Computed values

| Compound | Space group | Functional | Directionally averaged hole effective mass (harmonic mean) [mₑ] |
|---|---|---|---|
| BAlAsSb | R3m | r²SCAN | 0.219 |